crystal, symmetry, functional, refractive index at 589 nm (across c), refractive index at 589 nm (along c)
Cs3LiMg2Br8, P-3m1, r²SCAN+rVV10 shifted to the HSE06 gap, 1.72, 1.74